Simulation summary

SbTe2Se3 [#6] / PET-OMAD-S (machine-learned potential) (remark: doubtful: the cell and its end members may not have kept one structure) / SbTe5–SbSe5 mixing energy (P2/m endmembers as reference): -36.99 meV atom⁻¹
Ta3Pb [Cmcm] / r2SCAN / DOS within ~0.2 eV of E_F: 0.539 states/eV per atom